Simulation summary

formula, space group, theory, remark, E_form [eV/atom]
WTi4C5, I4/m, PET-OMAD-S (machine-learned potential), -, -0.82
K₂HgSiS₂Se₂, C2, PET-OMAD-S+D3(BJ) (machine-learned potential), -, -0.88
PbGe₃, C2/m, DFT (PBEsol), -, 0.19
Cd₂OTe, Pnma, r2SCAN meta-GGA, -, -0.74
Mo₃Se₄Te₂, P3̄m1, rVV10, -, -0.24
Na₅H₄F, R3̄m, r2SCAN meta-GGA, -, -0.82
CaInAlF₆, P312, r²SCAN+rVV10, -, -3.49
Ge₅STe₄, C2/m, optPBE-vdW, doubtful: it includes the strain energy of another functional's geometry, -0.10